Calculated properties

crystal  symmetry  case  theory  remark  result
FrAuS  Cmcm  -  r²SCAN  -  volume 40 Å³/atom
Fe2Si  P-3m1  +1% biaxial strain in the (0001) plane, other dimensions held  WC  -  theoretical band gap 0.0 eV
La<sub>2</sub>CdCuSi<sub>2</sub>  P-6m2  -  r²SCAN  -  energy of formation -0.6 eV/atom
Mo<sub>2</sub>CuRh  I4/mmm  -  PBEsol  doubtful  resistivity from phonons at 300 K (in the basal plane) 43.82 μΩ cm; resistivity from phonons at 300 K (along c) 77.07 μΩ cm; electron-phonon coupling constant λ 1.870; electrons' mean free path at 300 K 2.056 nm
WSeCl<sub>4</sub>  P-1  -  r²SCAN+D3(BJ)  doubtful  hole mass (harmonic mean over directions) 2.032 m_e
Sc3AgGa2  P4/mmm  -  PET-OMAD-S (machine-learned potential)  without LO-TO splitting  top optical phonon 216 cm-1
CoNiZnGe  I-4m2  -  PBEsol  -  density of states within about 0.2 eV of the Fermi level 0.586 states/eV per atom; mean Fermi velocity 4.115 10⁵ m/s; shear modulus (Hill average) 56.81 GPa; Young's modulus (Hill average) 155.1 GPa; elastic constant C11 256.7 GPa; elastic constant C12 139.9 GPa
ordered BaIn<sub>0.5</sub>Ga<sub>1.5</sub>  Cm  -  PBEsol  -  lowest optical phonon at the zone centre (negative if imaginary) 66.75 cm⁻¹; electron-phonon coupling constant λ 0.202; electrons' mean free path at 300 K 13.54 nm
ordered In<sub>0.4</sub>Al<sub>0.4</sub>Ga<sub>0.2</sub>Sb<sub>0.8</sub>As<sub>0.2</sub>  Imm2  -  HSE06  -  theoretical band gap 0.7 eV
MgCdSeTe  R3m  at 3 GPa  WC  -  volume 28 Å³/atom
Zr<sub>2</sub>W<sub>2</sub>C<sub>3</sub>  R-3m  -  HISS  -  theoretical band gap 0.0 eV
BVO<sub>4</sub>  I-4  -  vdW-DF3-opt1  -  volume 14 Å³/atom